Calculations on a surface O atom (bonded to 3 Al; 3.0 Å below the adsorbate-free surface's top heavy atom) beside intact adsorbed Si(nPr)Cl3 on a-Al$_{2}$O$_{3}$ with OH coverage of 7.2 nm⁻² (surface coverage 0.90 nm⁻²) with PBEsol ΔSCF on r2SCAN+rVV10 geometries (remark: its lab check passed, but had no case like this; one small patch, and a learned potential made the glass; the surface is metastable, as it has a lower form; at best metastable, as a reacted form is lower; a bond of the surface opens) yield a binding energy E$_{b}$ of the oxygen 1s level with respect to the vacuum level of the surface without adsorbates (calibrated to one measured line) of 535.67 eV and an O 1s BE shift from the substrate signal of -0.37 eV.
Calculations on an O atom (in C4H10AlO4; bonded to H and O; accepting an H bond from O, donating an H bond to O) of the adsorbed product of the step O-AlMe(OiPr)* + O3 → O-Al(OiPr)(CH2-OOOH)* (earlier: AlMe2(OiPr) monomer binds at O-H and loses Me as CH4) on (101) surface of α-cristobalite SiO$_{2}$ with a single-silanol density of 4.9 nm⁻² (surface coverage 0.61 nm⁻²) with PBEsol ΔSCF on r2SCAN+rVV10 geometries (remark: its lab check passed, but had no case like this; the product may have lower forms; less sure, as electrons probably drifted into a level that the hole pulls down) yield a binding energy E$_{b}$ of the oxygen 1s level with respect to the vacuum level of the surface without adsorbates (calibrated to one measured line) of 539.26 eV and an O 1s BE shift from the substrate signal of 1.32 eV.
With HSE06 ΔSCF on r2SCAN+rVV10 geometries, we obtain for a surface O atom (bonded to 2 Hf, and to Hf of the adsorbate; 0.1 Å below the adsorbate-free surface's top heavy atom; O-Hf 2.05 to 2.15 Å, O-adsorbate Hf 2.03 Å; one of 2 alike) beside the adsorbed product of the step O-H* + O-Hf(NEtMe)3* → (O)2Hf(NEtMe)2* + HNEtMe (earlier: Hf(NEtMe)4 binds at O-H and loses NEtMe as HNEtMe) on hydroxylated m-HfO$_{2}$(001) at a bridging OH coverage of 7.6 nm⁻² (surface coverage 0.95 nm⁻²) (remark: its lab check passed, but had no case like this; the product may have lower forms) a binding energy E$_{b}$ of the oxygen 1s level with respect to the vacuum level of the surface without adsorbates (calibrated to one measured line) of 535.07 eV and an O 1s BE shift from the substrate signal of -0.24 eV.
Calculations on a surface O atom (bonded to 3 Ru, and to Mo of the adsorbate; 0.1 Å above the adsorbate-free surface's top heavy atom) beside reacted MoOCl4 (split into Cl3MoO (on O and Ru) and Cl (on Ru)) on 0.25 ML O(hcp)/Ru(0001)-(2×2) (surface coverage 0.99 nm⁻²) with RPBE ΔSCF on r2SCAN+rVV10 geometries (remark: its lab check passed, but had no case like this; other products may be lower) yield a binding energy of the O 1s photoemission line (zero at the Fermi level, calibrated using one measured line) of 530.40 eV.
Calculations on an O atom (bonded to H and C, and to Ir of the surface) of intact adsorbed EtOH on adsorbate-free Ir (111) facet (surface coverage 0.98 nm⁻²) with PBEsol ΔSCF on r2SCAN+rVV10 geometries yield a binding energy of the O 1s photoemission line (zero at the Fermi level, calibrated using one measured line) of 532.66 eV.
With HSE06 ΔSCF on r2SCAN+rVV10 geometries, we obtain for a surface O atom (bonded to 2 Zr, and to Hf of the adsorbate; 0.1 Å below the adsorbate-free surface's top heavy atom; one of 2 alike) beside the adsorbed product of the step HfCl3* → HfCl2* + Cl* (earlier: HfCl4 dissociates at its bond to Cl) on bare m-ZrO$_{2}$(-111) surface (surface coverage 0.75 nm⁻²) (remark: its lab check passed, but had no case like this; the product may have lower forms) a binding energy E$_{b}$ of the oxygen 1s level with respect to the vacuum level of the surface without adsorbates (calibrated to one measured line) of 535.40 eV and an O 1s BE shift from the substrate signal of 0.22 eV.